Simulation summary

a free-standing (001) film of 6 cation layers cut from polar orthorhombic (Pca21) ZrO2, polar axis c, with 1 HCl taken up on each face per 27 Å² cell, faces named by its polarization as cut by HSE06 on r2SCAN+rVV10 geometries (remark: not checked against measurements; the film left that phase as it relaxed, and what it became depends on the search; rough, as the bare film leaves this phase) => energy change from the bare film (per HCl taken up, negative if favorable) -1.771 eV